{"formula": "a free-standing (111) film of 3 cation layers cut from polar orthorhombic (Pca21) HfO2", "case": "polar axis c, with 4 H2O taken up on each face and 1 × (H⁺ taken off on the positive face and H⁺ added on the negative face) per 45 Å² cell", "xc": "one-shot HSE06 on r2SCAN+rVV10 orbitals and geometries", "remark": "not checked against measurements; the lowest empty level may be a vacuum state; some molecules are loosely bound and turn easily; sensitive to the arrangement of H; the k-mesh can miss a band edge", "electron affinity (polarization's positive face) [eV]": 1.42, "electron affinity (polarization's negative face) [eV]": 0.54, "computed band gap (counting any surface states) [eV]": 5.53}
{"formula": "unsupported 3-cation-layer Hf0.5Zr0.5O2 (-111) slab cleaved from the monoclinic P21/c phase", "case": "Hf planes alternating with Zr planes, H2O coverage: 4 per 44 Å² cell on each face", "xc": "one-shot HSE06 on r2SCAN+rVV10 orbitals and geometries", "remark": "not checked against measurements; some molecules are loosely bound and turn easily; sensitive to the arrangement of H; the k-mesh can miss a band edge", "electron affinity (from the bulk band edge, mean of both faces) [eV]": 0.85}
{"formula": "unsupported 5-cation-layer ZrO2 (111) slab cleaved from the monoclinic P21/c phase", "case": "1 × 3 O removed and 1 × 2 N added per 49 Å² of each surface", "xc": "one-shot HSE06 on r2SCAN+rVV10 orbitals and geometries", "remark": "not checked against measurements; the k-mesh can miss a band edge", "electron affinity (from the bulk band edge, mean of both faces) [eV]": 2.01}